[HSE06 hybrid DFT] Ga5AlIn2Sb2As6 (Fmm2): energy of mixing from InAl3SbAs3 and InGa3SbAs3 in the Pmm2 structure = 4.797 meV/atom
[DFT (PBEsol)] InAlGa2SbAs3 (Pmm2): energy of mixing from InAl3SbAs3 and InGa3SbAs3 in the Pmm2 structure = 9.767 meV/atom